PBEsol predicts that Ta2NbVO10 (space group Pm) has a crystallographic density Dx of 4.781 g/cc, a mean nearest-neighbor separation of 1.817 angstrom, a unit-cell edge length a of 5.576 angstrom, a cell parameter along the b axis of 3.498 angstrom, a c-axis lattice parameter of 11.86 angstrom and a ∠(a, c) of the conventional cell of 91.26 deg.